Simulation summary

| Compound | Symmetry | System | Method | Remark | Result |
|---|---|---|---|---|---|
| Ag2TeCl6 | R3 | R3 order with 33% unlike pairs | DFT-LDA | doubtful: it includes the strain energy of another functional's geometry | ΔE relative to the R-3 ordered structure (67% unlike pairs) 40.41 meV/atom |
| As2Ga5NP2 | #160 | - | revTPSS | - | calculated band gap Eg 0.00 eV |
| ordered InP0.5Sb0.5 | #156 | - | GGA-PBEsol | - | softest optical mode frequency at q = 0 (negative if unstable) 19.47 1/cm |
| C2SiSnTi4 | #187 | +1% uniaxial deformation along [11-20] | HSE | - | V/N 13.7 Å³ per atom |
| Co2Fe5Mn | #139 | - | GGA-PBEsol | - | density of states within about 0.2 eV of the Fermi energy 0.917 states/eV per atom; electron spin polarization in an energy window around EF 30.43 %; maximum local spin moment 2.374 μ_B; magnetocrystalline anisotropy energy (MAE, easy axis positive) 0.002 meV/atom; K_MCA (> 0 for an easy axis) 0.024 MJ/m³; μ_orb of the most magnetic element 0.047 μ_B |
| PtMnO2 | R-3m | on the lattice of PtCoO2 | r²SCAN | - | mean nearest-neighbor separation 1.932 Å; mean distance between the manganese site and the 6 closest atoms 1.925 Å |
| Ga2ScSe6Y3 | #8 | (100)-plane biaxial strain: +1.6% | GGA-PBEsol | - | density of states within about 0.4 eV of the Fermi energy 0.480 states/eV per atom; total energy per atom referenced to zero strain 3.658 meV/atom; avg. in-plane stress (+ = tension) 1.526 GPa |
| Ru5Co2Ni5 | C2/m | - | PET-OMat-S (machine-learned potential) | - | V/N 12.0 Å³ per atom |